{"formula": "SrGaN", "sg": "P4/nmm, No. 129", "xc": "r²SCAN", "reflectance (450 nm) [%]": 19, "reflectance (550 nm) [%]": 25, "reflectance (633 nm) [%]": 40, "reflectance (650 nm) [%]": 43}
{"formula": "PdPt₆Cu₅", "sg": "P2/m, No. 10", "xc": "r²SCAN", "reflectance (450 nm) [%]": 59, "reflectance (550 nm) [%]": 67, "reflectance (633 nm) [%]": 71, "reflectance (650 nm) [%]": 72}
{"formula": "BaAg₉In₂", "sg": "R3̄m, No. 166", "xc": "r²SCAN", "reflectance (450 nm) [%]": 64, "reflectance (550 nm) [%]": 70, "reflectance (633 nm) [%]": 78, "reflectance (650 nm) [%]": 78}
{"formula": "TaPdGe", "sg": "Pnma, No. 62", "xc": "r²SCAN", "reflectance (450 nm) [%]": 49, "reflectance (550 nm) [%]": 48, "reflectance (633 nm) [%]": 51, "reflectance (650 nm) [%]": 50}